ordered Fe$_2$Se$_{0.5}$S$_{2.5}$ (space group C2, monoclinic) was studied in PBEsol+SOC, where its calculated band gap equals 0.00 eV.

Within r2SCAN+D4, an atomically thin sheet of AsSeCl (space group P6$_3$mc, hexagonal) (3 monolayers) (remark: doubtful) is found to have a work function of 7.02 eV.

The Sb$_\text{i}$[0] defect in half-Heusler MgCuSb (space group F-43m, cubic) (24-atom cell, μ$_i$ = μ$_i$(pure element)) was studied in r²SCAN (remark: doubtful: a label or description may not fit the structure that was computed), where its formation energy equals 4.84 eV.

BaSr$_2$LaIn$_4$ (space group I4/mmm, tetragonal) was studied in HSE06, where its formation energy equals -0.49 eV/atom.

Heusler VNi$_2$Al was studied in LDA, where its density of states within about 0.4 eV of the Fermi level equals 1.083 states/eV per atom.

Within HSE12, a (11-20)-oriented RuRh$_2$Pd surface (space group R-3m, rhombohedral) (8.0-Å-thick slab) (remark: doubtful: it includes the strain energy of another functional's geometry) is found to have a surface energy of 2.38 J/m2.

Within PBEsol, a (11-20)-oriented SrHfP$_2$ surface (space group R3m, rhombohedral) (5.7-Å-thick slab) is found to have an electron affinity of 3.55 eV.

Y$_2$CI$_2$ (space group R-3m, rhombohedral) was studied in HSEsol, where its calculated smallest direct gap equals 1.530 eV.